Simulation summary

AgInGeTe4 (space group I-4, tetragonal) by DFT-r2SCAN -> bulk modulus 25 GPa
LiAgAl2S4 (space group I-4, tetragonal) by HSEsol -> bulk modulus 61 GPa
TiPt2Ga (space group P63/mmc, hexagonal) by DFT-HSE06 -> bulk modulus 203 GPa
Pb6SSe3Te2 (space group C2/m, monoclinic) by DFT-PBEsol -> bulk modulus 51 GPa
Ca2Ag3 (space group P-3m1, trigonal) by DFT-HSE06 -> bulk modulus 29 GPa
KInO2 (space group P63/mmc, hexagonal) by DFT (LDA) -> bulk modulus 107 GPa
RuIrGeSi (space group P4mm, tetragonal) by DFT-PBEsol -> bulk modulus 242 GPa
Ca2Zn3Se3TeS (space group Cm, monoclinic) by PET-OMat-S (machine-learned potential) -> bulk modulus 37 GPa
Cs2KAl3Bi3H3 (space group R3, rhombohedral) by DFT (LDA) -> bulk modulus 28 GPa
Zn4SSe2Te (space group I-4, tetragonal) by DFT-PBEsol -> bulk modulus 64 GPa
Co6ZnGaSi4 (space group P6/mmm) by PET-OMat-S (machine-learned potential) -> bulk modulus 164 GPa
ScZr4NbSi4 (space group P4/m) by PET-OMat-S (machine-learned potential) -> bulk modulus 130 GPa
NbZr2CN2 (space group I4mm) by DFT-PBEsol -> bulk modulus 274 GPa
Hf8Fe3Ni (space group P422, tetragonal) by DFT-r2SCAN -> bulk modulus 141 GPa
Cu3TaS4 (space group P-43m, cubic) by DFT-PBEsol -> bulk modulus 93 GPa
Hf4N4SO (space group Cmmm, orthorhombic) by DFT-PBEsol -> bulk modulus 149 GPa
CdZn3O4 (space group R-3m, rhombohedral) by DFT-PBEsol -> bulk modulus 175 GPa
Ta2WN3 (space group P-62c, hexagonal) by PET-OMat-S (machine-learned potential) -> bulk modulus 322 GPa
Sr2CaSb2 (space group Cmc21, orthorhombic) by DFT-PBEsol -> bulk modulus 23 GPa
Ba2Ge3Si (space group P-6m2, hexagonal) by DFT-PBEsol -> bulk modulus 45 GPa
NaAsSe2 (space group R-3m) by DFT-PBEsol -> bulk modulus 45 GPa
MgZr2Au (space group P4mm, tetragonal) by DFT-PBEsol -> bulk modulus 84 GPa
W3Mo5 (space group Im-3m) by DFT-PBEsol -> bulk modulus 299 GPa
Ta2V2CN3 (space group Pm, monoclinic) by MACE-MPA-0 (machine-learned potential) -> bulk modulus 302 GPa